When Ti6ZnSn in P-6m2 (+0.5% biaxial strain in the (11-20) plane) is calculated with PBEsol, the lattice parameter a is 5.733 Å, the cell parameter along the c axis is 4.694 Å, the density ρ is 5.886 g/cc, the mean nearest-neighbour distance is 2.842 Å, the d_min(Ti–first shell) is 2.835 Å and the longest Ti–neighbour distance in the first coordination sphere is 2.893 Å.
We ran PBE on NaLiSbNbS6 in R3 (+1.5% uniaxial strain along [0001]) and found that its lattice parameter a is 6.362 Å, its cell parameter along the c axis is 22.08 Å, its density ρ is 2.812 g/cc, its mean nearest-neighbour distance is 2.490 Å, its d_min(S–first shell) is 2.360 Å and its longest S–neighbour distance in the first coordination sphere is 2.999 Å.